Calculated properties

With PET-MAD-S 1.6 (machine-learned potential), we obtain for LaPdAl3 (I4mm) (remark: without LO-TO splitting) a highest optical phonon frequency at Γ of 302 cm⁻¹.